Computed values

compound & space group & functional & computed 1L band gap [eV] \\
\hline
C2H8CaO6P2 & C2/c & HSE06 & 6.71 \\
C7H7ClCoN2O4 & C2/c & HSE06 & 3.98 \\
BiCO3 & R-3m & HSE06 & 3.34 \\
Bi2O2Se & C2/c & HSE06 & 2.47 \\
C14H12Ag2N2O4 & C2/c & HSE06 & 3.32 \\
AuAsO4 & Cc & HSE06 & 3.64 \\
F6Pd2Sr & C2/m & HSE06 & 2.67 \\
C12H14AgN3O3S & Pc & HSE06 & 2.79 \\